DFT results

Crystal; Space group; Theory; Lowest Γ-point phonon frequency excluding acoustic modes (imaginary reported as negative) [cm-1]
LaSc2ZnN; P4/mmm; PBEsol+U+D3(BJ); 60.51